DFT results

## triclinic diarsenic trisulfide (P-1), ε = -2.25% along [100], all other strain components zero
PBE+D3(BJ) results
mean distance to the nearest neighbour: 2.279 Å
shortest distance from S to its first shell of neighbours: 2.267 Å
longest distance from S to its first shell of neighbours: 2.305 Å

## monoclinic PdZrSe4 (P2/m), ε = +2.4% along [001], all other strain components zero
rev-vdW-DF2 results
mean distance to the nearest neighbour: 2.602 Å
shortest distance from Se to its first shell of neighbours: 2.560 Å
longest distance from Se to its first shell of neighbours: 2.700 Å

## hexagonal VRbCl3 (P6_3/mmc), (0001) in-plane biaxial strain of +2.25%, no out-of-plane cell relaxation
PBE results
mean distance to the nearest neighbour: 2.729 Å
shortest distance from Rb to its first shell of neighbours: 3.655 Å
longest distance from Rb to its first shell of neighbours: 3.857 Å

## GaFeO2Cl2, two-dimensional crystal, in the unit cell of FeAlO2Cl2
PBEsol results
mean distance to the nearest neighbour: 2.043 Å
height between the outermost atoms: 5.221 Å
mean distance from the Ga site to its 4 nearest neighbours: 2.008 Å